{"compound": "single gas-phase pair of neutral Na and Nb atoms", "system": "lowest-lying state found, unrestricted orbitals", "method": "scalar-relativistic CCSD(T)", "remark": "unlike r2SCAN's", "net number of unpaired spins at a separation of 1.1 Å": 0.00}